Simulation summary

At the MACE-MPA-0 (machine-learned potential) level, FeCo₄Ga₃ (R3̄m, no. 166) (under biaxial strain of -3% in the (0001) plane) shows an atomic volume of 11.5 Å³/atom.

According to HSE06, MnS (P6₃mc, no. 186) (remark: not the ground state) has a net magnetization of 2.50 μB/atom.